Calculations on NaTaB2O6 (Pmn2_1) with HSE06 yield a volume of 13.7 Å³ per atom.